Calculated properties

We ran binary-encounter-Bethe (BEB) theory on G0W0 levels//ωB97X-D3(BJ) on gaseous AlMe2Cl (name: chlorodimethylaluminium (DMAC)) (remark: not checked against measurements) and found that its position of the maximum in the electron ionisation cross-section is 66 eV.
When an O atom (bonded to 4 In at 2.13 to 2.29 Å) in amorphous In-Ga-Zn oxide (In:Ga:Zn = 3:1:1) (defect-free, quenched sample 6) is calculated with HSE06 on r²SCAN geometries (remark: such values missed their lab check; a learned potential made the glass), the ¹⁷O QCC (C_Q) is -3.38 MHz.
When Au on Hf's site in HfZrO4 (Pc) (polar orthorhombic phase, Hf and Zr in alternate (001) planes, charge 0, spin 1/2, about C1 symmetry, nucleus: Zr with 7 O at 2.02 to 2.26 Å, 2.13 Å from the atom with the most spin) is calculated with PBEsol on HSE06 geometries (remark: hardly checked against measurements for such a metal; the isotropic part is numerically unsure by about 3 MHz; the isotropic part lacks core polarization), the ⁹¹Zr isotropic hyperfine coupling constant is 5.88 MHz.
When interstitial C in Ni2Al3 (P-3m1) (another low site, C next to 5 Al, host Ni displaced off the lattice sites, 0.71 Å from the nearest ideal Ni site) is calculated with r²SCAN, the shortest C-Al interatomic distance is 1.96 Å.
We ran DD-PBE0 on HSE06 geometries on the Y-Zr pair (Y_Hf–Zr_Hf) in baddeleyite-type HfO₂ (charge 0, spin 1/2, about C1 symmetry, nucleus: Y with 7 O at 2.16 to 2.37 Å, part of the defect, 2.37 Å from the atom with the most spin) and found that its site spin magnetisation (Voronoi-cell integration) is -0.004 electrons.
We ran rev-vdW-DF2 on SiH₂I adsorbed on the Si-terminated NiSi₂(111) surface pre-covered by 8.7 Cl nm⁻² (1.15 nm² cell) (remark: the surface itself rearranges; an adsorbed state may be short-lived) and found that its shortest bond between an Si atom of the adsorbate and an Si atom of the surface is 2.45 Å, its r_max(Si–H), adsorbate-internal bonds is 1.49 Å and its silicon–iodine bond length in the adsorbate is 2.48 Å.
When an ordered monolayer of the carboxylic acid C9H18O2 (R-COOH → RCOO* + H*, R = octyl, H* on a surface anion) on bare tetragonal SrTiO3(001), SrO-ended (4.95 molecules per nm², 3 per cell) is calculated with rev-vdW-DF2 (remark: this kind of calculation missed its lab check; such tilts were far too large), the average inclination of the tails to the substrate normal is 31 deg.
We ran B3LYP-D4/C-PCM with no outer waters on the [Ga(C₃H₄N₂)₂(OH)(H₂O)₃]2+ cation in aqueous media (octahedral, singlet, ligand bound by 2 ring N, protonated at ring N ×2; ligand, in any protonation state: pyrazole) and found that its shortest bond length from Ga to the ligand's ring N is 2.022 Å, its longest bond length from Ga to the ligand's ring N is 2.036 Å, its gallium–hydroxide bond length is 1.873 Å, its min. Ga–water bond length is 2.079 Å and its longest Ga–O(aqua) distance is 2.094 Å.
We ran HSE06 on the As_Ga defect near the Al₂O₃/In₀.₅Ga₀.₅As(001) interface with cation termination (0.6 Å into the In0.5Ga0.5As from interface 1, the upper cation-terminated (001) face of In0.5Ga0.5As against Al2O3, at a site bonded to 2 As + 2 O) (remark: one site in one model; not converged with the cell's size; this method missed its lab check; includes rebonding) and found that its configuration-coordinate difference ΔQ between the +2 and 0 charge states is 22.6 amu^½ Å.
We ran DD-r²SCAN on a Pd atom occupying a Zr lattice site in monoclinic ZrO₂ (#14) (net spin 0 μB at charge -2 and 1 μB at charge -3) (remark: such values missed their lab check) and found that its relaxation energy in charge state -2, from the equilibrium geometry of charge state -3 is 1.36 eV, its Huang–Rhys factor S for relaxation in charge state -2 from the geometry of charge state -3 is 25, its ħω_eff, charge state q = -2, along the -2/-3 configuration coordinate is 50 meV, its relaxation energy in charge state -3, from the equilibrium geometry of charge state -2 is 1.30 eV, its Huang–Rhys factor S for relaxation in charge state -3 from the geometry of charge state -2 is 27 and its ħω_eff, charge state q = -3, along the -2/-3 configuration coordinate is 44 meV.
When a Ga atom (bonded to 6 O at 1.88 to 2.22 Å) in amorphous multicomponent oxide with In, Ga and Zn cations in a mole ratio of 5:1:3 (defect-free, quenched sample 6) is calculated with HSE06 on r²SCAN geometries (remark: such values missed their lab check; a learned potential made the glass), the ⁷¹Ga quadrupolar coupling constant C_Q is 21.1 MHz.
When fcc Al Σ3(112)[11̄0] symmetrical tilt grain boundary with Ni solute (one solute atom per 0.78 nm²) is calculated with r²SCAN (remark: not checked against measurements; may depend on the cell's size), the free-surface segregation energy, ΔE_seg^FS, relative to substitutional solute in bulk Al, with the solute where cleavage leaves it (negative = segregation favored) is 0.38 eV.
We ran PBEsol on r²SCAN geometries on an additional Ca atom in phosphosilicate glass (PSG) containing one P atom for every eight Si atoms (mean over cells' lowest sites) (remark: not checked against measurements; the glass is a bond-switching model) and found that its charge-state transition level (2+/0) referenced to the VBM is 2.39 eV.
When an O atom (bonded to 3 Ga; 3.74 Å from the defect) at interstitial H (charge -1; as a hydroxyl; nearest metals Zn at 2.3 Å, Ga at 2.4 Å, Zn at 2.9 Å, Ga at 2.9 Å and Ga at 3.1 Å) in a-Ga-Zn-O (cation ratio Ga:Zn = 2:1) is calculated with LAK on r²SCAN geometries (remark: such values missed their lab check; a learned potential made the glass; metals trap two of the electrons; includes a lasting rearrangement of the glass), the ¹⁷O QCC (C_Q) is 4.99 MHz.
When interstitial O near the interfaces of the Hf₀.₅Zr₀.₅O₂/SiO₂/Si(001) structure (0.1 Å into the Si from interface 4, the lower (001) face of Si against SiO2, bonded to 2 Si at charge 0, bonded to 2 Si at charge -2) is calculated with TASK (remark: one site in one model; shallow levels aren't counted; the defect moves or rebonds away from this site), the Fermi-level-independent charge state within the band gap of Si is 0.00 e.
When H_i close to the Si(001)–Al₂O₃ boundary (0.8 Å into the amorphous Al2O3 from interface 2, the lower (001) face of Si against Al2O3, bonded to 1 O at charge +1, bonded to 1 Si at charge -1) is calculated with r²SCAN (remark: one site in one model; the defect moves or rebonds away from this site; its depth differs with its charge; the same calculation in HSE06 missed its lab check), the effective electron correlation energy, U_eff, of the defect in charge state 0 is -1.95 eV.